Simulation summary

* amorphous indium gallium zinc oxide with an atomic ratio of In:Ga:Zn = 4:2:3, Zn atom (bonded to 4 O at 1.92 to 2.18 Å), pristine, quenched model 1: r2SCAN (remark: such values missed their lab check; a learned potential made the glass) ⁶⁷Zn quadrupole coupling C_Q (eQV_zz/h) -24.5 MHz, EFG tensor asymmetry 0.74
* fragmentation of adsorbed Mo(PF3)4 into Mo(PF3)3 and PF3 adspecies on Si-terminated t-MoSi2(112): harmonic transition-state theory on rev-vdW-DF2 (remark: this method missed its lab check on barriers) lg(k_rev/s⁻¹) at 300 °C, site-normalised, unit coverages 4.9
* polar orthorhombic Hf0.5Zr0.5O2 (space group 29) with cation-site Pb at 3.12% and compensating O vacancies on 1.56% of the O sublattice, unstressed, one Zr16Hf15PbO63 special quasi-random structure, single-domain, long axis labelled 1, positive 3 along the polarization relative to the fluorite parent phase: HSE06 (remark: not checked against measurements) stiffness matrix element C44 90 GPa, stiffness matrix element C55 80 GPa, stiffness matrix element C66 116 GPa
* the gas-phase ion-pair formation e⁻ + MoH2Cl → MoHCl⁺ (rearranged) + H⁻ + e⁻: ωB97M-V//ωB97X-D3(BJ) (remark: not checked against measurements) reaction threshold energy from thermochemistry at 0 K 9.75 eV
* (La, Sc) co-doped Ruddlesden-Popper Sr2TiO4 (1 La on Sr sites and 1 Sc on Ti sites per 4 formula units), lowest arrangement found, stress-free, space group P1, the ideal Ruddlesden-Popper cell's axes a ≤ b: PBEsol on r²SCAN+rVV10 geometries (remark: not checked against measurements) mean Born effective charge Z*aa of O -2.81 e, average Z*bb(O) -2.84 e, average dynamical effective charge of oxygen in the c direction -2.63 e
* decomposition of surface-bound SiH3N(CH3)2 to surface-bound SiH2N(CH3)2 and hydrogen adatom on Mo(321): RPBE//rev-vdW-DF2 (remark: not checked against measurements) reaction energy with each species adsorbed separately -0.83 eV
* two-atom system of uncharged Br and Au in free space, lowest electronic state found, classical scattering, repulsive part of the potential, vs. center-of-mass energy: scalar-relativistic CCSD(T) (remark: not checked against measurements; less sure, as one determinant describes the pair poorly) diffusion cross-section Q⁽¹⁾ at E = 1000 eV 1.87 Å², diffusion cross-section Q⁽¹⁾ at E = 3000 eV 1.03 Å²
* amorphous indium gallium zinc oxide with an atomic ratio of In:Ga:Zn = 1:1:4, Zn atom (with a share of the trapped electrons; neighbours O at 1.94, 2.02 and 2.26 Å; nearest metal Ga at 2.62 Å; 1.51 Å from the defect) at an O vacancy (charge 0; the missing O was bonded to 1 In, 1 Ga and 1 Zn; nearest metals Ga at 1.4 Å, Zn at 1.5 Å, In at 2.8 Å, Ga at 3.3 Å and Zn at 3.5 Å): HSE06 ΔSCF on r²SCAN geometries (remark: not checked against measurements; a learned potential made the glass) Zn 2p core-level binding energy shift relative to the Zn average in the defect-free film -0.10 eV
* Si dangling orbital (•Si≡Ge2Si) in the near-interface region of HfO2/SiO2 on (001)-oriented Si0.75Ge0.25 strained to the Si lattice, 0.6 Å into the Si0.75Ge0.25 from interface 4, the lower (001) face of Si0.75Ge0.25 against SiO2, total charge 0, reaction: Si• + H2O → Si-OH + H: LC-ωPBE (remark: one path at one site in one model; the released atom ends up bonded, not free; may include a change elsewhere in the stack; not checked against measurements) activation barrier in the forward direction 1.30 eV, reverse reaction barrier 1.48 eV, total-energy change from initial to final state -0.18 eV
* gaseous Fe(CO)4: r²SCAN-D4//PBE0-D3(BJ) (remark: a ground state's spin is unsure) singlet–triplet splitting, ES − ET 29.1 kJ mol⁻¹
* C2H4-covered Rh(111), A = 1.01 nm²: rev-vdW-DF2 surface work function at 1.0 adsorbates/nm² 4.94 eV, average QTAIM (Bader) charge per adsorbate at 1.0 nm⁻² -0.03 e, surface work function at 2.0 adsorbates/nm² 4.58 eV, average QTAIM (Bader) charge per adsorbate at 2.0 nm⁻² -0.06 e, surface work function at 3.0 adsorbates/nm² 4.30 eV, average QTAIM (Bader) charge per adsorbate at 3.0 nm⁻² -0.09 e
* α-cristobalite SiO2(101) with 4.9 single silanols per nm², reaction O-H* + SiPh(OMe)3 → O-SiPh(OMe)2* + MeOH (first ligand exchange), 1.63 nm² cell: r²SCAN+rVV10 formed Si-O bond length in the final state (FS) 1.63 Å, formed H-O bond length in the final state (FS) 0.96 Å